First-principles data

According to HISS, a near-interfacial silicon vacancy in a SiO$_{2}$/Si$_{0.75}$Ge$_{0.25}$ heterostructure ((110) orientation, Si$_{0.75}$Ge$_{0.25}$ strained in plane to match silicon) (2.9 Å into the Si0.75Ge0.25 from interface 1, at a site bonded to 2 Ge + 2 Si) (remark: one site in one model; includes a wider rearrangement of the stack; the carrier is trapped on other atoms nearby; its rebonding leaves an atom further out short of a bond; not converged with the cell's size; the same calculation in HSE06 missed its lab check) has a U_eff (q = 0) of 0.93 eV and a U_eff (q = -1) of 0.16 eV.